CuInSn (P21/m)
functional: PBEsol
a-axis length: 4.924 Å
b: 4.112 Å
c: 6.315 Å
mass per unit volume: 7.763 g/cm3
mean NN distance: 2.635 Å
∠(a, c) of the conventional cell: 96.26 deg

orthorhombic Ni₃Na₂Se₄ (Fmmm, #69)
functional: r2SCAN
mass per unit volume: 4.879 g/cm3
mean NN distance: 2.515 Å
a-axis length: 5.538 Å
b: 10.92 Å
c: 12.11 Å
average bond length from Ni to its 4 closest atoms: 2.317 Å